First-principles data

When Zr10Lu5Li4N20 (#12) is calculated with GGA-PBEsol, the calculated band gap is 0.00 eV.

When sodium niobate (#2) is calculated with r²SCAN, the calculated band gap is 4.07 eV. Experimentally, NaNbO3 (Pbcm) has a band gap of 3.4 eV (photoconductivity).

When ReSi3P3 (R3m) is calculated with HSE, the calculated band gap is 0.81 eV.

We ran r²SCAN on Na3Pd13Si2 (P4/mmm) and found that its calculated band gap is 0.00 eV.

We ran r²SCAN on Y5Mo2O12 (C2/m) and found that its calculated band gap is 0.39 eV.

When Nb3Pb2AgO10 (#44) is calculated with HSE, the calculated band gap is 2.60 eV.

We ran r2SCAN+rVV10 on Mo6ThSe3S5 (#146) and found that its calculated band gap is 0.95 eV.

We ran an optimally tuned hybrid with spin-orbit coupling on Be3Ba4SiO6N2 (#12) and found that its calculated band gap is 4.50 eV.